DFT results

| crystal | space group | case | method | remark | result | lab value |
|---|---|---|---|---|---|---|
| Se1 Sn2 Te3 | Pm | - | PET-MAD-S 1.6 (machine-learned potential) | - | ΔE$_f$ -0.18 eV atom⁻¹ | - |
| As3 Ga4 Sb1 | P-43m | -3% uniaxial strain along [110] | GFN1-xTB (tight binding) | - | V/N 25.0 Å^3/atom | - |
| Ba1 Ca1 Hf2 O6 | P4/mmm | on the lattice of BaCaTi2O6 | r2SCAN | - | calculated E$_g$^dir 4.516 eV | - |
| C54 TiSi2 | Fddd | +1% biaxial strain in the (001) plane | BLYP | - | DOS within ~0.2 eV of E$_F$ 0.383 states/eV per atom; E$_{strained}$ − E$_{unstrained}$ 2.285 meV atom⁻¹; average in-plane normal stress (+ tensile, − compressive) 2.298 GPa | - |
| Cd8 Se3 Te5 | Pm | Pm order with 50% unlike pairs | MACE-MPA-0 (machine-learned potential) | - | V/N 34.2 Å^3/atom | - |
| Ba3HfTi2O9 | P4mm | - | r2SCAN+rVV10 | doubtful | hole conductivity effective mass (directional harmonic mean) 1.275 m0 | - |
| Ge1 Sc2 Se2 Te2 | I-4m2 | -0.8% biaxial strain in the (001) plane | r2SCAN | - | V/N 26.2 Å^3/atom | - |
| BST50 | I4mm | +4.5% uniaxial strain along [100] | LDA+U | - | hole conductivity effective mass (directional harmonic mean) 1.133 m0 | - |
| willemite-II Si3N4 | I-43d | - | LDA | doubtful: it includes the strain energy of another functional's geometry | ΔE$_f$ -1.40 eV atom⁻¹ | Si3N4 (phase not stated): formation enthalpy -787.8 kJ/mol (298.15 K) |
| niccolite (nickel arsenide) | - | -2.4% biaxial strain in the (0001) plane | PBE | - | lowest ω$_{opt}$(Γ) (< 0 if imaginary) 132.8 cm^-1 | - |
| Li1 Na1 Nb2 O6 | R3 | +1.5% biaxial strain in the (11-20) plane | HSE06@PBE | - | calculated band-gap energy 5.96 eV | - |
| TiS2 | - | sheet, on the lattice of TiSe2 | WC | - | conduction band minimum below the vacuum level 5.66 eV | - |